Calculated properties

La₂Ga₂O₂Se₃S [Pmc2₁] by DFT (r2SCAN) → static dielectric constant 21.7